Calculated properties

In$_\text{Si}$ (next to 1 Si and 3 Sn) in ordered Si$_{0.5}$Ge$_{0.25}$Sn$_{0.25}$ (R$\bar{3}$m) (1 of 16 replaced) was studied in HSE06 hybrid DFT, where its D(E) averaged from about 0.4 eV below to about 0.4 eV above E$_F$ equals 0.072 states/eV per atom.
In$_\text{Ga}^{0}$ in ordered In$_{0.6}$Ga$_{0.4}$N (Imm2) (supercell size: 30 atoms) was studied in vdW-DF2, where its calculated maximum gap around the Fermi energy equals 0.243 eV and its calculated highest occupied to lowest unoccupied eigenvalue gap equals 0.243 eV.
CaSn2Te3 (P-3m1) was studied in MACE-MPA-0 (machine-learned potential), where its formation enthalpy equals -0.7 eV/atom.
TiVInC (P6$_3$mc) was studied in MACE-MPA-0 (machine-learned potential) (remark: without LO-TO splitting), where its ω$_{max}$(Γ) equals 534 cm^-1.